crystal & space group & system & theory & zero-frequency IPA refractive index n(0) & IPA birefringence Δn(0) in the static limit \\
\hline
Zn4Ga2Te5 & I41/amd & gap: HSE06, wavelength: 918, thickness: 500 & r2SCAN+rVV10 with independent particles and HSE06's gap, at long wavelengths & 2.98 & 0.087 \\
La3 O9 Ta1 V2 & P2$_1$/c & gap: own, wavelength: 589, thickness: 50 & r2SCAN+U with independent particles and r2SCAN+U's gap, at long wavelengths & 2.47 & 0.026 \\
Cr1 O6 Ta1 Ti1 & P312 & gap: HSE06, wavelength: 193, thickness: 500 & r2SCAN with independent particles and HSE06's gap, at long wavelengths & 2.35 & 0.048 \\
O1 V1 & P6$_3$/mmc & gap: HSE06, wavelength: 589, thickness: 500 & r2SCAN+U with independent particles and HSE06's gap, at long wavelengths & 2.42 & 0.157 \\
B1 O4 Ta1 & I4$_1$/a & gap: HSE06, wavelength: 400, thickness: 500 & r2SCAN with independent particles and HSE06's gap, at long wavelengths & 2.21 & 0.071 \\
Nb2 O9 V4 & P$\bar{3}$c1 & gap: HSE06, wavelength: 589, thickness: 30 & r2SCAN+U with independent particles and HSE06's gap, at long wavelengths & 3.11 & 0.293 \\
LiCu4B9C12N9I5 & P1 & gap: HSE06, wavelength: 589, thickness: 500 & r2SCAN+rVV10 with independent particles and HSE06's gap, at long wavelengths & 2.54 & 0.889 \\
YMoO3 & Pnma & gap: HSE06, wavelength: 633, thickness: 200 & r2SCAN+U with independent particles and HSE06's gap, at long wavelengths & 2.26 & 0.084 \\